First-principles data

spin-polarized r2SCAN+rVV10 on geometries relaxed without spin predicts that a short-circuited TiN(111)/Hf0.5Zr0.5O2(001)/TiN(111) capacitor with a polar Pca2_1 film and Ti-terminated electrodes (8 cation planes thick, ordered alloy, rock-salt TiN strained to fit the film, abrupt single-domain model, polarization counted from cubic fluorite, with Ti in place of all the outermost cations at its top interface, at the bottom electrode) (remark: the same calculation in r2SCAN+rVV10 missed its lab check; sensitive to spin; electrons in the film probably pin an interface's barrier; includes any change in the interface's bonding) has a change in the electron barrier on polarization switching (pointing away from the electrode minus toward it) of 0.43 eV.